Simulation summary

r²SCAN+rVV10//rev-vdW-DF2 predicts that the reaction Ru(C2H5)Cp(CO)* → Ru(C2H5)(CO)* + (Cp)* on Ru(10-15) (remark: the same calculation in rev-vdW-DF2 missed its lab check; the barrier may be too low, as DFT didn't follow the whole path; the barrier may be far too high, as the path may not begin at the reactant's lowest pose) has an activation barrier from the adsorbed reactant of 0.53 eV.

PBEsol ΔSCF on r²SCAN+rVV10 geometries gives a surface O atom (bonded to 3 Al, and to Ga of the adsorbate; 0.1 Å below the adsorbate-free surface's top heavy atom) beside intact adsorbed GaEt3 on bare alpha-Al2O3 (0001) (adsorbate coverage of 0.73 per nm²) (remark: its lab check passed, but had no case like this; at best metastable, as a reacted form is lower) a core-level O 1s binding energy (from the vacuum level of the adsorbate-free surface, calibrated to one measured line) of 536.08 eV and a core-level O 1s binding-energy shift (relative to the substrate's own line) of 0.61 eV.

transition-state theory on r²SCAN+rVV10 gives tetrakis(dimethylamido)hafnium adsorbed on a full inhibitor layer of butanethiol (bound by BuSH → C4H9S* + ½ H2; 6.1 per nm²), less one molecule per cell, on bare Cu(111) surface (A = 1.48 nm², P = 10 Pa) (remark: not checked against measurements; with estimated vibrations) a log10 of the equilibrium fractional coverage by the intact molecule, ignoring reactions (250 °C) of -9.4.

rev-vdW-DF2 gives atomic Cl adsorbed on Si-terminated C54-TiSi2(111) precovered with 7.3 Cl per nm² (slab area 1.36 × 10⁻¹⁴ cm² per cell) (remark: the surface itself rearranges; an adsorbed state may be short-lived; the layer has a lower arrangement that the search missed; may include a further rebuilding of the surface) a net Bader charge on the adsorbate of -0.71 e, a work function change on adsorption of 0.01 eV and a highest harmonic wavenumber of the adsorbate of 321 cm-1.